Simulation summary

* hexagonal B4 N1 P3 (space group No. 186): PBE+D3(BJ) (remark: doubtful: it includes the strain energy of another functional's geometry) energy of mixing from BN and BP in the P63mc structure 271.1 meV/atom
* B6PN5 (space group P31m): DFT (LDA) (remark: doubtful: it includes the strain energy of another functional's geometry) energy of mixing from BN and BP in the P63mc structure 315.8 meV/atom
* B2PN (space group Pmc21): DFT-PBEsol energy of mixing from BN and BP in the P63mc structure 438.4 meV/atom